| compound | symmetry | method | ΔH_f [eV/atom] |
|---|---|---|---|
| AuO2Pd | R-3m, no. 166 | DFT (PBEsol) | 0.1 |
| Pb5SnTe6 | P-31m, no. 162 | r2SCAN meta-GGA | -0.4 |